* HNiSe2 (Pmn21): HSE06 (remark: doubtful: it includes the strain energy of another functional's geometry) E_form -0.23 eV atom⁻¹
* SnSb6Te10 (R-3m): r2SCAN+D3(BJ)-ATM E_form -0.15 eV atom⁻¹
* Sr2PbSnO (P4/mmm): r2SCAN E_form -1.33 eV atom⁻¹
* IrPTe (#14): mBEEF E_form -0.55 eV atom⁻¹
* Zr2MnZn (#123): PBEsol E_form -0.14 eV atom⁻¹
* TiPt2SSe5 (#8): LDA (remark: doubtful: it includes the strain energy of another functional's geometry) E_form -0.61 eV atom⁻¹
* Cd2SnS2Te (#164): PET-OMAD-S (machine-learned potential) E_form -0.41 eV atom⁻¹
* Pt4GeTe5 (#166): optB88-vdW (remark: doubtful: it includes the strain energy of another functional's geometry) E_form -0.14 eV atom⁻¹
* Mo4Ir2PtAg (#25): r2SCAN E_form -0.11 eV atom⁻¹
* BeCu2GeS4 (#82): MS2 (remark: doubtful: it includes the strain energy of another functional's geometry) E_form -0.53 eV atom⁻¹
* ordered Mg0.5Cd0.5S (#26): PBEsol E_form -1.02 eV atom⁻¹
* Pb4SnSe5 (R-3m): PBEsol E_form -0.52 eV atom⁻¹
* Ti4PdPtNi2Si4 (#6): TPSS (remark: doubtful: it includes the strain energy of another functional's geometry) E_form -0.70 eV atom⁻¹
* Cr5Rh (#123): SevenNet-0 (machine-learned potential) E_form -0.04 eV atom⁻¹
* PbIn2SnO6 (#148): LDA (remark: doubtful: it includes the strain energy of another functional's geometry) E_form -1.73 eV atom⁻¹
* Ni5Cu3 (R-3m): PBEsol E_form 0.02 eV atom⁻¹
* Ca3Ag4In2 (#12): mBEEF (remark: doubtful: it includes the strain energy of another functional's geometry) E_form -0.43 eV atom⁻¹
* Sr2ScNbO6 (#225): SevenNet-l3i5 (machine-learned potential) E_form -3.06 eV atom⁻¹
* CrSeSO8 (#8): r2SCAN+D3(BJ) E_form -1.17 eV atom⁻¹
* YAg3Al2 (#65): BLYP (remark: doubtful: it includes the strain energy of another functional's geometry) E_form -0.32 eV atom⁻¹
* CuNi2IO6 (#146): PBEsol (remark: doubtful) E_form -0.54 eV atom⁻¹
* PbZn4S5 (#119): AM05 (remark: doubtful: it includes the strain energy of another functional's geometry) E_form -0.61 eV atom⁻¹
* LaAu2PdGa2 (#164): r2SCAN E_form -0.72 eV atom⁻¹
* Nb4Pt2In5 (#10): PBEsol E_form -0.22 eV atom⁻¹